a-SiO2 surface at a coverage of 4.1 Si-CH3 nm⁻², etch step (*O)3Si(CH3) + HF(g) + H2O(g) → (*O)2SiF(CH3) + *OH + H2O(g) (HF breaking the Si-O back bond, with H2O as the proton's relay), Si site with initial Si-O bond lengths of 1.62, 1.64 and 1.67 Å and Si-C of 1.85 Å, cleavage of the 1.62 Å bond, 1.45 nm² surface cell by RPBE//r2SCAN+rVV10 (remark: not checked against measurements; a better way to the gas may need less; may include the release of crowding strain; one patch of a glass that a learned potential made; one site of one small amorphous model) -> desorption energy of the gas-phase product 0.08 eV